crystal & space group & theory & E_form [eV atom⁻¹] \\
\hline
I6Pb5S2 & No. 12 & revPBE+D3 & -0.62 \\